First-principles data

Q: What does r2SCAN ΔSCF on r2SCAN+rVV10 geometries give for a surface Mo atom (bonded to 10 Mo, and to F and Ta of the adsorbate; level with the adsorbate-free surface's top heavy atom) beside intact adsorbed TaF5 on pristine molybdenum (110) substrate (θ = 0.89 nm⁻²) (remark: its lab check passed, but had no case like this; partly dissociated, with a bond stretched by over 18%)?
A: The Mo 3d5/2 core-level binding energy relative to E$_F$ (calibrated against one experimental peak) is 227.64 eV, the Mo 3d5/2 core-level shift with respect to the substrate line is -0.26 eV, the Mo 3d5/2 CLS in the initial-state approximation, relative to the substrate peak is -0.25 eV and the Mo 3d5/2 final-state shift vs. the substrate line is -0.01 eV.